DFT results

With r2SCAN, we obtain for Ba$_2$LaAg$_3$O$_6$ [P4/mmm] a nearest-neighbour bond length d(Ag–O) of 2.02 angstrom, a nearest-neighbour bond length d(La–O) of 2.57 angstrom and a nearest-neighbour bond length d(Ba–O) of 2.95 angstrom.

With r2SCAN+rVV10, we obtain for Bi$_3$AsSe$_2$ [C2/c] a nearest-neighbour bond length d(Bi–As) of 2.93 angstrom and a nearest-neighbour bond length d(Bi–Se) of 3.01 angstrom.

With r2SCAN, we obtain for YTiCo$_4$ [F$\bar{4}$3m] a Co–Co nearest-neighbor distance of 2.45 angstrom, a nearest-neighbour bond length d(Ti–Co) of 2.88 angstrom and a nearest-neighbour bond length d(Y–Co) of 2.88 angstrom.

Calculations on CsAs$_2$Te [P2$_1$/m] with r2SCAN+rVV10 yield an As–As nearest-neighbor distance of 2.45 angstrom, a nearest-neighbour bond length d(As–Te) of 2.57 angstrom and a nearest-neighbour bond length d(Cs–As) of 3.66 angstrom.

Calculations on HoOsB$_2$ [Pnma] with r2SCAN yield a B–B nearest-neighbor distance of 1.78 angstrom, a nearest-neighbour bond length d(Os–B) of 2.23 angstrom and a nearest-neighbour bond length d(Ho–B) of 2.60 angstrom.

With r2SCAN, we obtain for W$_2$B$_3$ [Imm2] a B–B nearest-neighbor distance of 1.77 angstrom and a nearest-neighbour bond length d(W–B) of 2.25 angstrom.

With r2SCAN, we obtain for Ta2RhC [R-3m] a nearest-neighbour bond length d(Ta–C) of 2.17 angstrom and a nearest-neighbour bond length d(Ta–Rh) of 2.77 angstrom.

Calculations on Li$_5$Ba$_2$As$_3$ [Cmc2$_1$] with r2SCAN yield a nearest-neighbour bond length d(Li–As) of 2.50 angstrom, a Li–Li nearest-neighbor distance of 2.63 angstrom, a nearest-neighbour bond length d(Li–Ba) of 3.10 angstrom and a nearest-neighbour bond length d(Ba–As) of 3.25 angstrom.

Calculations on CoPt$_8$Cu$_2$ [C2/m] with r2SCAN yield a nearest-neighbour bond length d(Pt–Cu) of 2.65 angstrom, a Pt–Pt nearest-neighbor distance of 2.67 angstrom and a nearest-neighbour bond length d(Co–Pt) of 2.70 angstrom.

With r2SCAN, we obtain for Ba$_3$SrAu [Cm] a nearest-neighbour bond length d(Sr–Au) of 3.24 angstrom and a nearest-neighbour bond length d(Ba–Au) of 3.33 angstrom.

Calculations on C$_7$H$_7$IO$_3$ [P2$_1$/c] with r2SCAN+rVV10 yield a nearest-neighbour bond length d(C–H) of 1.08 angstrom, a nearest-neighbour bond length d(C–O) of 1.21 angstrom and a nearest-neighbour bond length d(C–I) of 2.16 angstrom.

With r2SCAN+rVV10, we obtain for C$_{22}$H$_{19}$CuN$_3$O$_5$S [P1] a nearest-neighbour bond length d(N–Cu) of 1.96 angstrom.

Calculations on YRuGe$_2$ [P2$_1$/m] with r2SCAN yield a nearest-neighbour bond length d(Ru–Ge) of 2.35 angstrom and a nearest-neighbour bond length d(Y–Ge) of 2.98 angstrom.

With r2SCAN+rVV10, we obtain for Y6BiAs5 [C2/m] a nearest-neighbour bond length d(Y–As) of 2.84 angstrom and a nearest-neighbour bond length d(Y–Bi) of 3.05 angstrom.

Calculations on K2TlYF6 [R3] with r2SCAN yield a nearest-neighbour bond length d(Y–F) of 2.17 angstrom, a nearest-neighbour bond length d(K–F) of 2.59 angstrom and a nearest-neighbour bond length d(Tl–F) of 2.66 angstrom.

Calculations on K2SiN2 [Ibam] with r2SCAN yield a nearest-neighbour bond length d(Si–N) of 1.78 angstrom and a nearest-neighbour bond length d(K–N) of 2.80 angstrom.